DFT results

Task: estimate the rev-vdW-DF2 result for atomic F adsorbed on Mo(110) precovered with 8.9 C per nm² (1.12 nm² cell) (remark: the surface itself rearranges; the layer rearranges into a lower form than its reference; the layer has a lower arrangement that the search missed; may include a further rebuilding of the surface).
Answer: d(F_ads–Mo_surf), shortest 1.87 Å